the reaction Ir(acac)2* → Ir(acac)* + acac* on Si-terminated IrSi(011) (axes b < a < c) (acac: acetylacetonate) was studied in harmonic transition-state theory on RPBE//rev-vdW-DF2, where its log10 of the forward rate coefficient in s⁻¹ at 200 °C equals 9.1, its log10 of the forward rate coefficient in s⁻¹ at 300 °C equals 9.8, its log10 of the forward rate coefficient in s⁻¹ at 400 °C equals 10.3 and its base-10 logarithm of the per-site reverse rate constant in s⁻¹ at 300 °C and unit coverages equals 11.3.

the bond scission of adsorbed CHNHC that gives CNHC* and H* on nickel (111) was studied in harmonic transition-state theory on rev-vdW-DF2 (remark: this method missed its lab check on barriers), where its log10 of the forward rate coefficient in s⁻¹ at 200 °C equals 4.5, its log10 of the forward rate coefficient in s⁻¹ at 300 °C equals 6.0, its log10 of the forward rate coefficient in s⁻¹ at 400 °C equals 7.1 and its base-10 logarithm of the per-site reverse rate constant in s⁻¹ at 300 °C and unit coverages equals 6.9.

Within harmonic transition-state theory on r2SCAN+rVV10//rev-vdW-DF2, the reaction Rh(cod)* → Rh* + cod* on Rh(111) (cod: 1,5-cyclooctadiene) (remark: the same calculation in rev-vdW-DF2 missed its lab check on barriers; a much lower path may exist; DFT didn't follow the whole path; the slab's lower magnetic state isn't used) is found to have a log10 of the forward rate coefficient in s⁻¹ at 200 °C of -1.0, a log10 of the forward rate coefficient in s⁻¹ at 300 °C of 1.3, a log10 of the forward rate coefficient in s⁻¹ at 400 °C of 2.9 and a base-10 logarithm of the per-site reverse rate constant in s⁻¹ at 300 °C and unit coverages of 8.1.

the surface reaction NH2_ads + O_ads → NH_ads + OH_ads on Si-terminated NiSi2(111) was studied in harmonic transition-state theory on optB88-vdW//rev-vdW-DF2 (remark: the same calculation in rev-vdW-DF2 missed its lab check on barriers), where its log10(kf/s⁻¹) at 200 °C, per site at unit coverages equals 8.8, its log10(kf/s⁻¹) at 300 °C, per site at unit coverages equals 9.2, its log10(kf/s⁻¹) at 400 °C, per site at unit coverages equals 9.5 and its base-10 logarithm of the per-site reverse rate constant in s⁻¹ at 300 °C and unit coverages equals 11.1.

loss of one Cl atom from adsorbed SiCl2N(CH3)2 to the surface, forming SiClN(CH3)2* and Cl*, on Si-terminated TiSi2 (C54) (111) was studied in harmonic transition-state theory on r2SCAN+rVV10//rev-vdW-DF2 (remark: the same calculation in rev-vdW-DF2 missed its lab check on barriers), where its log10 of the forward rate coefficient in s⁻¹ at 200 °C equals 4.5, its log10 of the forward rate coefficient in s⁻¹ at 300 °C equals 5.9, its log10 of the forward rate coefficient in s⁻¹ at 400 °C equals 6.9 and its base-10 logarithm of the per-site reverse rate constant in s⁻¹ at 300 °C and unit coverages equals 8.7.

Within harmonic transition-state theory on rev-vdW-DF2, the reaction SiF3I* → SiF2I* + F* on Si-terminated TaSi2(10-12) (remark: this method missed its lab check on barriers; a lower path, on which other bonds change too, may exist) is found to have a log10 of the forward rate coefficient in s⁻¹ at 200 °C of 3.9, a log10 of the forward rate coefficient in s⁻¹ at 300 °C of 5.4, a log10 of the forward rate coefficient in s⁻¹ at 400 °C of 6.4, a base-10 logarithm of the per-site reverse rate constant in s⁻¹ at 300 °C and unit coverages of -0.3 and a log10 of the reaction probability per incident gas molecule at 300 °C of -8.2.

N(CH3)2_ads + CH3OH_ads → HN(CH3)2_ads + CH3O_ads over Mo(111) was studied in harmonic transition-state theory on rev-vdW-DF2 (remark: this method missed its lab check on barriers), where its log10(kf/s⁻¹) at 200 °C, per site at unit coverages equals 9.5, its log10(kf/s⁻¹) at 300 °C, per site at unit coverages equals 10.0, its log10(kf/s⁻¹) at 400 °C, per site at unit coverages equals 10.4 and its base-10 logarithm of the per-site reverse rate constant in s⁻¹ at 300 °C and unit coverages equals 6.1.

the reaction H2* → 2 H* on Si-terminated tetragonal MoSi2(112) precovered with 16.9 F per nm² (1.24 nm² surface supercell) was studied in harmonic transition-state theory on optB88-vdW//rev-vdW-DF2 (remark: the same calculation in rev-vdW-DF2 missed its lab check on clean surfaces' barriers; the surface itself rearranges; the barrier may be too high, as the path starts above the reactants' lowest state; the layer rearranges into a higher form than its reference, and a lower one may exist; may include a further rebuilding of the surface; the saddle is mainly another motion than the bond's breaking), where its log10 of the forward rate coefficient in s⁻¹ at 200 °C equals -2.9, its log10 of the forward rate coefficient in s⁻¹ at 300 °C equals -0.5, its log10 of the forward rate coefficient in s⁻¹ at 400 °C equals 1.1 and its base-10 logarithm of the per-site reverse rate constant in s⁻¹ at 300 °C and unit coverages equals 3.6.